Computed values

Q: What does rev-vdW-DF2 give for the adsorbed acetylacetonato complex MoO(acac) on Mo(110) (acac: acetylacetonate)?
A: The shortest bond from adsorbate Mo to surface Mo is 2.50 Å, the shortest bond from adsorbate C to surface Mo is 2.14 Å, the shortest bond from adsorbate O to surface Mo is 2.10 Å, the longest C-C bond length within the adsorbate is 1.52 Å, the longest C-O bond length within the adsorbate is 1.43 Å and the Mo-C bond length within the adsorbate is 2.34 Å.